DFT results

pristine α-Al2O3(0001), surface Al atom (bonded to 3 O, and to I of the adsorbate; 0.4 Å above the adsorbate-free surface's top heavy atom; one of 3 alike) beside intact adsorbed HfI4, coverage 0.73 per nm²
functional: PBEsol ΔSCF on r²SCAN+rVV10 geometries
remark: its lab check passed, but had no case like this; its calibration, in a metal, may not carry over; at best metastable, as a reacted form is lower
E_B(Al 2p3/2) (adsorbate-free surface E_vac = 0, calibrated to one experimental line): 78.71 eV